{"formula": "Sb interstitial in a-SiO₂", "case": "defect charge 0, energetically preferred site of each cell, arithmetic mean over cells", "xc": "HSE06 on r2SCAN geometries", "remark": "not checked against measurements; a learned potential made the glass", "solution energy (against a free Sb atom) [eV]": 0.20}